| Crystal | Space group | System | Theory | Remark | Result | observed |
|---|---|---|---|---|---|---|
| ordered Mg0.125Zn0.875Se | #216 | point defect Ba_{Mg}, ordered alloy | r²SCAN with HSE06 band edges + a polaron self-interaction correction | may be too deep; the host's gap may be too narrow | E(1+/0) - E_VBM 0.44 eV; donor ionization energy (1+/0) 2.05 eV | - |
| zinc-blende CdTe | F-43m | As on Cd's site | hybrid DFT (HSE06) | spin-orbit coupling matters here, and is left out; a lower state may be missing; a charge may not be stable | acceptor ionization energy (0/1-) 1.54 eV; E_CBM - E(0/1-) 0.03 eV | CdTe (F-43m): defect level above the valence band = 90 meV (polycrystal, for As, acceptor, low-temperature photoluminescence) |
| ordered Ga0.25Al0.75P | #215 | point defect Zr_{Ga}, ordered alloy | DD-RSH-CAM | less sure for a partly filled d or f shell; this method missed its lab check | E(1+/0) - E_VBM 1.79 eV; donor ionization energy (1+/0) 0.67 eV | - |
| wurtzite GaN | P63mc | Fe on Ga's site next to interstitial F, net spin 4 μB at charge 0 and 5 μB at charge -1 | DFT (r2SCAN) | the same atoms are lower as another defect; this method missed its lab check | acceptor ionization energy (0/1-) 0.98 eV; E_CBM - E(0/1-) 1.38 eV | - |